DFT results

| Formula | Symmetry | Theory | Density [g/cm^3] | Energy of cohesion [eV/atom] |
|---|---|---|---|---|
| LiI7O18 | #143 | r2SCAN+rVV10 | 5.22 | 2.81 |